Calculated properties

Compound & System & Functional & Remark & Log10 of the rate constant of crossing the barrier in s⁻¹ (from the adsorbed state, 100 °C) & Log10 of the rate constant of crossing the barrier in s⁻¹ (from the adsorbed state, 200 °C) & Log10 of the rate constant of crossing the barrier in s⁻¹ (from the adsorbed state, 300 °C) & Log10 of the rate constant of crossing the barrier in s⁻¹ (from the adsorbed state, 400 °C) \\
\hline
α-cristobalite SiO$_{2}$(101) slab with 4.9 single Si–OH groups per square nanometer of surface & reaction O-InMe2* + MeNH2 → O-InMe(NHMe)* + CH4 (co-reactant's ligand exchange; following O-H* + InMe3 → O-InMe2* + CH4; the grafted In is bonded to one O and one OH of the surface), 1.63 nm² supercell & transition-state theory on rev-vdW-DF2//r2SCAN+rVV10 & r2SCAN+rVV10 missed its lab check on barriers & -1.7 & 1.3 & 3.2 & 4.6 \\